Calculated properties

r²SCAN predicts that CoK2O2 [No. 14] has a mean spins with what they induce (Co) of 2.87 μB.
r²SCAN+U gives MoCrRbF6 [No. 15] a mean spins with what they induce (Cr) of 4 μB and a mean spins with what they induce (Mo) of 3 μB.
r²SCAN+U+rVV10 gives cesium manganese triiodide [No. 194] a mean spins with what they induce (Mn) of 5 μB.
r²SCAN+rVV10 predicts that SnCr2Tl2Se6 [No. 12] has a mean spins with what they induce (Cr) of 3 μB.
r²SCAN predicts that V2CrAl [P4/mmm] (remark: With all its spins parallel, the crystal lies 38 meV per spin above this order in r2SCAN, which is far less than in the model. So its spins don't follow the model, and none of these values can be relied on) has a mean spins with what they induce (V) of 1.72 μB and a mean spins with what they induce (Cr) of 1.43 μB.
r²SCAN gives Ta2Mn3Ni [R-3m] a mean spins with what they induce (Mn) of 2.19 μB.
r²SCAN+U predicts that CuAs2O6 [No. 136] has a mean spins with what they induce (Cu) of 1 μB.
r²SCAN predicts that CoCaN3 [No. 12] (remark: With all its spins parallel, the crystal lies 86 meV per spin above this order in r2SCAN, which is far less than in the model. So its spins don't follow the model, and none of these values can be relied on) has a mean spins with what they induce (Co) of 0.77 μB.
r²SCAN+U predicts that Cr2InMnO6 [No. 1] has a mean spins with what they induce (Mn) of 4 μB.
r²SCAN+U gives CoSiB2O6 [No. 148] a mean spins with what they induce (Co) of 3 μB.
r²SCAN+U predicts that TiCrLaBaO6 [No. 216] has a mean spins with what they induce (Cr) of 3 μB.
r²SCAN predicts that RuNiCr2 [No. 123] has a mean spins with what they induce (Cr) of 1.64 μB.
r²SCAN gives Co2TbGe2 [No. 139] a mean spins with what they induce (Co) of 0.80 μB.
r²SCAN gives C15 HfCo2 [Fd-3m] a mean spins with what they induce (Co) of 1.02 μB.
r²SCAN predicts that InZnLa [No. 194] has a mean spins with what they induce (La) of 0.11 μB.
r²SCAN predicts that Cs2RbFeC6N6 [No. 14] has a mean spins with what they induce (Fe) of 1 μB.
r²SCAN+U gives Ga2NiTeO6 [No. 15] a mean spins with what they induce (Ni) of 2 μB.
r²SCAN gives Cs3RbOs2O8 [P-3m1] a mean spins with what they induce (Os) of 2 μB.
r²SCAN+U predicts that C3H4EuN4O3 [No. 14] has a mean spins with what they induce (Eu) of 7 μB.
r²SCAN gives Co5V2Ta [No. 139] a mean spins with what they induce (V) of 0.59 μB.
r²SCAN+U predicts that CrMgO3 [No. 62] has a mean spins with what they induce (Cr) of 2 μB.
r²SCAN+U predicts that CuNa2O2 [No. 71] has a mean spins with what they induce (Cu) of 1 μB.
r²SCAN gives MnYCsTe3 [No. 63] a mean spins with what they induce (Mn) of 4.9 μB.
r²SCAN+rVV10 gives Zr3MnK2S8 [No. 160] a mean spins with what they induce (Mn) of 5 μB.
r²SCAN predicts that Ru2SrO6 [No. 162] has a mean spins with what they induce (Ru) of 2.44 μB.
r²SCAN+U predicts that KFeF3 [Cmmm] has a mean spins with what they induce (Fe) of 4 μB.
r²SCAN predicts that V2ZnAl [P4/mmm] (remark: With all its spins parallel, the crystal lies 133 meV per spin above this order in r2SCAN, which is far less than in the model. So its spins don't follow the model, and none of these values can be relied on) has a mean spins with what they induce (V) of 1.71 μB.
r²SCAN gives Ga4MnHgS8 [No. 81] a mean spins with what they induce (Mn) of 5 μB.
r²SCAN gives neodymium iridate pyrochlore a mean spins with what they induce (Ir) of 0.93 μB.
r²SCAN+U predicts that manganese(II) antimonate [No. 150] has a mean spins with what they induce (Mn) of 5 μB.
r²SCAN gives SnMn2Zr2 [No. 65] (remark: With all its spins parallel, the crystal lies 32 meV per spin above this order in r2SCAN, which is far more than in the model. So its spins don't follow the model, and none of these values can be relied on) a mean spins with what they induce (Mn) of 3.3 μB.
r²SCAN gives Cu2Nd2Ba4O9 [No. 118] a mean spins with what they induce (Cu) of 0.67 μB.